First-principles data

With PBEsol, we obtain for CaCuAg [Imma, orthorhombic] a bulk modulus K of 69 GPa.

Calculations on ReMoS3Te [P3m1] with rVV10 yield an electronic density of states near the Fermi level (within about 0.2 eV) of 0.409 states/eV per atom.

Calculations on 3R delafossite YCuO2 ((11-20) in-plane biaxial strain of +2%, no out-of-plane cell relaxation) with r2SCAN yield a low-frequency dielectric constant of 11.2.

Calculations on KHBr2 [I4/mcm, tetragonal] with HSE06 yield a calculated band-gap energy of 5.66 eV.

Calculations on HfZn7 [Fm-3m, cubic] with HSE06 yield a bulk modulus K of 80 GPa.

Calculations on Hf2RuAu [Fm-3m, cubic] (constrained to the Hf2RuCu lattice) with SevenNet-l3i5 (machine-learned potential) (remark: without LO-TO splitting) yield a maximum zone-center phonon frequency (no LO-TO splitting) of 116 cm^-1.

With r2SCAN, we obtain for Zr3AuN [Pm-3m, cubic] a min. optical phonon freq. at Γ (imag. as negative) of 84.87 cm^-1.

Calculations on Y6Si3TeS2 [C2/m, monoclinic] with rSCAN (remark: doubtful: it includes the strain energy of another functional's geometry) yield an energy relative to the composition-weighted average of Y2SiTe and Y2SiS in their P4/mmm forms of 9.361 meV per atom.